Simulation summary

- the reaction Ti(CH3CH(CH3)O)2(NH3)* → Ti(CH3CH(CH3)O)2* + NH3* on N/Ti-terminated TiN(100): rev-vdW-DF2 (remark: this method puts whole depositions too far uphill) reaction energy relative to isolated adsorbed species, without coadsorbate interactions -0.01 eV
- 4H-SiC [P63mc], Er on C's site, 4H polytype, quasi-cubic (k) C site, charge +3, Er relaxed off the site, like an interstitial beside a vacancy, no free-carrier scattering, 1e20 defects/cm³: r2SCAN + T-matrix and Boltzmann transport (remark: this method missed its lab check on dopants that give free carriers; the defect's scattering is probably a little low) 300 K lattice thermal conductivity k⊥c 93.1 W/m·K, lattice contribution to the thermal conductivity in the c direction at 300 K 92.7 W/m·K
- the reaction MoHBr3* → MoBr3* + H* on Mo(110): optB88-vdW//rev-vdW-DF2 (remark: the same calculation in rev-vdW-DF2 missed its lab check; the path may rise further; only an estimate, as no saddle converged; a reactant or product has no intact minimum; further bonds break past the saddle) activation energy (Ea) relative to the adsorbed reactant state 0.16 eV
- gaseous HfBr(NMe2)2, name: bromobis(dimethylamido)hafnium: ωB97M-V//ωB97X-D3(BJ) (remark: not checked against measurements) vertical ionization potential 6.14 eV, first adiabatic ionization energy 5.96 eV, vertical first electron affinity 0.36 eV, adiabatic electron affinity Eea 0.50 eV, negative-ion vertical detachment energy 0.64 eV
- the reaction Rh(CH2CHCH)* → Rh* + CH2CHCH* on Si-terminated MnP-type RhSi(011) (axes b < a < c): r2SCAN+rVV10//rev-vdW-DF2 (remark: the same calculation in rev-vdW-DF2 missed its lab check; DFT didn't follow the whole path) activation energy (Ea) relative to the adsorbed reactant state 0.46 eV
- polar orthorhombic (Pca21) ZrO2 with La on 12.5% of the cation sites, Ti on 6.25% of the cation sites and compensating vacancies on 3.12% of the O sites, stress-free, one quasi-random Zr26La4Ti2O62 cell: HSE06 on r2SCAN+rVV10 geometries (remark: not checked against measurements; the polar phase is strongly distorted) theoretical electronic band gap (counting any defect levels) 4.50 eV
- amorphous In-Ga-Zn oxide (In:Ga:Zn = 2:1:3), Zn atom (bonded to 4 O at 1.93 to 2.05 Å), defect-free, quenched sample 2: LAK on r2SCAN geometries (remark: such values missed their lab check; a learned potential made the glass) nuclear quadrupole coupling constant C_Q of ⁶⁷Zn 9.5 MHz
- diamond cubic Si [Fd-3m], interstitial W, in its lowest form at each charge: DFT-r2SCAN relaxation volume in charge state +1 with the Fermi level at the valence band maximum 4.6 Å^3, relaxation volume at charge +1, Fermi level at the bottom of the conduction band 1.8 Å^3, ∂E^f/∂ε_biax, (001) plane, tensile ε > 0, q = +1, EF = VBM -35 meV/%, lowest slope of formation energy vs. tensile strain among defect orientations, uniaxial stress along [110], charge +1, Fermi level at the valence band maximum -17 meV/%, upper limit over orientations of the formation energy vs. tensile strain slope, uniaxial stress along [110], charge +1, Fermi energy at the valence band edge -16 meV/%
- dissociative electron ionisation of an isolated MoO(OH) molecule into MoO⁺, neutral OH and 2 outgoing electrons: CCSD(T)//ωB97X-D3(BJ) (remark: not checked against measurements; some of this molecule's thresholds have a large triples correction; a ground state's spin is unsure) thermodynamic threshold (T = 0 K) 12.44 eV
- gas-phase reaction Y(dmap)3 + H2O → Y(OH)(dmap)2 + Hdmap, dmap: 1-dimethylamino-2-propoxo: PBE0-D3(BJ) (remark: not checked against measurements; the saddle lies below the separated products; the reactants first form a complex; the barrier from the reactants' complex may be much higher) apparent enthalpy barrier of the single step at 298 K, relative to infinitely separated reactants -55.8 kJ/mol, entropic term ΔS‡ of the one-step barrier at 298 K and 1 bar, measured from separated reactants -168 J/(mol K)
- the gas-phase reaction Co(MeCp)(CO)2 + NH3 → Co(NH2)(CO)2 + MeCpH: PBE0-D3(BJ) (remark: not checked against measurements; a ground state's spin is unsure) heat of reaction at 298 K (ΔH, negative if exothermic) 176.3 kJ/mol, entropy of reaction at 298 K and 1 bar 72 J/(mol K)
- isolated Tc⁰–Cs⁰ atom pair, lowest electronic state found, head-on collision, by centre-of-mass energy: scalar-relativistic ωB97M-V (remark: not checked against measurements) distance of closest approach r0 at E = 1000 eV 0.716 Å, distance of closest approach r0 at E = 3000 eV 0.515 Å
- P in place of one Ni atom in the top plane of the ferromagnetic Ni(100) surface: RPBE on rescaled rev-vdW-DF2 geometries (remark: the same calculation in rev-vdW-DF2 missed its lab check on pure metals) substitution energy ΔE_sub (P source: PH3 gas minus 3/2 H2, Ni sink: bulk ferromagnetic Ni) -1.59 eV, ΔE_seg (this site minus the equivalent site at 5.2 Å depth) -0.88 eV
- clean W(110) surface, reaction Hf(NEtMe)4 → C12H31HfN4* + H* (by C-H scission; Hf(NEtMe)4 = tetrakis(ethylmethylamido)hafnium) at a full inhibitor layer of aniline (bound by aniline → C6H6N* + ½ H2; 2.0 per nm²), 1.48 nm² cell, gas at 10 Pa: transition-state theory on r2SCAN+rVV10 (remark: not checked against measurements; an unconfirmed saddle; with estimated vibrations) Arrhenius activation energy of the surface reaction starting from the adsorbed state at 250 °C 0.31 eV, log10 of the prefactor of the reaction from the adsorbed state in s⁻¹ at 250 °C 9.4, log10 of the first-order rate constant for reaction of the adsorbed species, in s⁻¹, at 250 °C 6.4, log10 of the backward rate constant (s⁻¹) at 250 °C 5.1, log10 of the reactive sticking coefficient at 250 °C -3.9
- zinc-blende InP [F-43m], Ta on In's site, charge +2, no free-carrier scattering, 1e20 defects/cm³: HSE06 (partly with r2SCAN force constants) + T-matrix and Boltzmann transport (remark: the same calculation in r2SCAN missed its lab check on dopants that give free carriers; from a small supercell, whose images affect the defect strongly) lattice thermal conductivity κL at 300 K in the mass-only approximation for defect scattering 38.2 W/m·K
- Nb3AsTe3 [P63/m], r2SCAN structure: LAK + Boltzmann transport with a constant mean free path (remark: the same calculation in r2SCAN missed its lab check; so anisotropic that a polycrystal's value can lie far from the mean) ordinary Hall effect (OHE) coefficient in a weak a-axis magnetic field at 295 K (negative for electrons) -8.86 ×10⁻¹⁰ m³/C, ordinary weak-field Hall coefficient at 295 K with the field along the c axis (negative for electron-like carriers) -28.3 ×10⁻¹⁰ m³/C, ordinary ⟨RH⟩ (295 K, B → 0, orientation average) -15.3 ×10⁻¹⁰ m³/C
- the gas-phase dissociation SiMe(NCO) → SiMe + NCO: CCSD(T)//ωB97X-D3(BJ) (remark: not checked against measurements) BDE at 0 K 4.82 eV
- the gas-phase dissociation PtMe3⁺ → PtMe2 + CH3⁺: ωB97M-V//ωB97X-D3(BJ) (remark: not checked against measurements) dissociation energy at 0 K 4.46 eV
- S substituting for Cu at the coincidence interface of Al-terminated θ-CuAl2(001) with TiN(001), one solute atom per 0.72 nm², matched at 1:4 surface cells, rotated by 0°, TiN strained by 0.3% and 0.3%: DFT-r2SCAN (remark: this method missed its lab check; an idealized interface, with no sites tried inside the TiN) change in ideal work of separation per segregant atom, Rice-Wang thermodynamic model, segregant on the TiN fracture surface (negative if embrittling) -0.27 eV, solute-induced change in the work of separation per unit area, with the solute left on the TiN fracture surface -0.06 J/m²
- gaseous GaF2Cl⁺, doublet, cation of: chlorodifluorogallium: ωB97X-D3(BJ) zero-point energy 0.140 eV
- surface reaction CH2CH_ads → CH2_ads + CH_ads on RuAl(100), Al termination: harmonic transition-state theory on optB88-vdW//rev-vdW-DF2 (remark: the same calculation in rev-vdW-DF2 missed its lab check on barriers) lg(k_fwd/s⁻¹) at 200 °C -8.4, lg(k_fwd/s⁻¹) at 300 °C -4.8, lg(k_fwd/s⁻¹) at 400 °C -2.4, log10 kb (s⁻¹ per site, unit coverages) at 300 °C 1.5
- the gas-phase dissociative ionization e⁻ + BHMe → BH + CH3⁺ + 2 e⁻: r2SCAN-D4//ωB97X-D3(BJ) (remark: not checked against measurements) thermodynamic threshold (T = 0 K) 14.06 eV
- amorphous gallium zinc oxide with an atomic Ga:Zn ratio of 2:1, O atom (neighbours Ga at 1.84 Å (which has 4 O), Ga at 1.84 Å (3 O), Zn at 2.24 Å (6 O); 3.64 Å from the defect) at an O vacancy (charge +1; the missing O was bonded to 2 Ga and 1 Zn; nearest metals Zn at 1.9 Å, Ga at 2.1 Å, Ga at 2.3 Å, Ga at 3.5 Å and Zn at 3.8 Å): DFT-r2SCAN (remark: not checked against measurements; a learned potential made the glass; this form is never the stable one in HSE06) one-third of the trace of the ¹⁷O hyperfine tensor -26.8 MHz, smallest-magnitude principal component of the oxygen-17 hyperfine interaction -14.7 MHz, intermediate-magnitude principal component of the oxygen-17 hyperfine interaction -15.4 MHz, largest-magnitude principal component of the oxygen-17 hyperfine interaction -50.4 MHz
- amorphous InGaZnO4 (a-InGaZnO4), Ga atom (bonded to 4 O; 3.40 Å from the defect) at an O vacancy holding two H (charge 0; as two H on metals; the missing O was bonded to 2 In, 1 Ga and 1 Zn; nearest metals In at 2.1 Å, Zn at 2.2 Å, Ga at 2.3 Å, In at 2.6 Å and Zn at 3.0 Å): DFT-r2SCAN (remark: such values missed their lab check; a learned potential made the glass; the sign means little, as η is near 1) ⁷¹Ga quadrupolar coupling constant C_Q 21.8 MHz, ηQ 0.96